formula, space group, functional, volume per atom [Å³ per atom]
Au2Hf2O5, C2/m, r2SCAN, 14.9
Pt2Au2IrO5, P4/mbm, r2SCAN, 13.7
Al4CrV, "C2, no. 5", r2SCAN, 15.0
CaInO5As, "P-1, no. 2", r2SCAN+U+rVV10, 13.5
SnTi2O6, "P2/c, no. 13", r2SCAN+rVV10, 10.7
FeTlO2, "P21, no. 4", r2SCAN, 18.7
Bi5Sn3Sc, "Pm, no. 6", r2SCAN+rVV10, 31.6
Be2BO6N, "Ama2, no. 40", r2SCAN+rVV10, 10.7
Sc2PbO2, "I4/mmm, no. 139", r2SCAN, 17.5
Sn2Mn3Ti3, "Pn-3m, no. 224", r2SCAN, 16.8
CoWO6B, "P1, no. 1", r2SCAN+U, 10.1
In2GeTe4, "P21/m, no. 11", r2SCAN+rVV10, 32.6